Simulation summary

We ran r²SCAN+rVV10 on a surface O atom (bonded to H and Hf, and to Hf of the adsorbate; accepting an H bond from O; level with the adsorbate-free surface's top heavy atom) beside intact adsorbed HfCl4 on (-111)-oriented monoclinic HfO2 with a hydroxylated surface holding 2.3 terminal OH, 2.3 bridged OH and 2.3 H2O per square nanometre (coverage 0.76 per nm²) (remark: a bond of the surface opens) and found that its O–H bond length is 0.97 angstrom, its O–Hf bond length is 2.22 angstrom, its O–Hf bond length to the adsorbate is 2.16 angstrom and its r(H···A) as hydrogen-bond acceptor from O–H is 1.74 angstrom. We ran r²SCAN+rVV10 on a surface O atom (bonded to H and 2 La, and to Ta of the adsorbate; 0.1 Å above the adsorbate-free surface's top heavy atom) beside the adsorbed product of the step O-Ta(NtBu)(NEt2)2* + H2O → O-Ta(NtBu)(NEt2)(OH)* + HNEt2 (earlier: Ta(NtBu)(NEt2)3 binds at O-H and loses NEt2 as HNEt2) on hydroxylated h-La2O3(0001) with 10.0 OH nm⁻² (coverage 0.83 per nm²) (remark: one of several forms of this termination; the surface is metastable, as it has a lower form; the product may have lower forms) and found that its O–H bond length is 0.96 angstrom, its minimum O–La bond length is 2.58 angstrom, its largest bond length d(O–La) is 2.59 angstrom and its O–Ta bond length to the adsorbate is 2.21 angstrom. We ran r²SCAN+rVV10 on a surface O atom (bonded to H and Zn, and to Ga of the adsorbate; 0.6 Å above the adsorbate-free surface's top heavy atom) beside the adsorbed product of the step O-Ga(NMe2)2* + H2O → O-Ga(NMe2)(OH)* + HNMe2 (earlier: Ga(NMe2)3 monomer binds at O-H and loses NMe2 as HNMe2) on hydroxylated wurtzite ZnO(0001), with 5.6 bridging OH per nm² (coverage 0.92 per nm²) (remark: the slab has an unscreened polarization field; the product may have lower forms) and found that its O–H bond length is 0.96 angstrom, its O–Zn bond length is 1.98 angstrom and its O–Ga bond length to the adsorbate is 1.92 angstrom. We ran r²SCAN+rVV10 on an O atom (in F4HO2W; bonded to H and O; donating an H bond to O) of the adsorbed product of the step O-WF5* + H2O2 → O-WF4(OOH)* + HF (earlier: WF6 binds at O-H and loses F as HF) on hydroxylated α-cristobalite SiO2(101) (single silanols, 4.9 OH/nm²) (coverage 0.61 per nm²) (remark: the product may have lower forms) and found that its O–H bond length is 0.99 angstrom, its length of the O–O bond is 1.39 angstrom, its H···O distance of the donated hydrogen bond is 1.74 angstrom and its height above the topmost non-hydrogen atom of the adsorbate-free surface is 2.1 angstrom. When a surface O atom (bonded to H and 2 Ti; 1.3 Å below the adsorbate-free surface's top heavy atom) beside intact adsorbed SiCl4 on hydroxylated anatase TiO2 (001) facet with 4.7 singly coordinated OH groups per nm² (coverage 0.78 per nm²) is calculated with r²SCAN+rVV10 (remark: the real surface's full reconstruction is left out), the O–H bond length is 0.97 angstrom, the minimum O–Ti bond length is 1.90 angstrom and the largest bond length d(O–Ti) is 2.15 angstrom.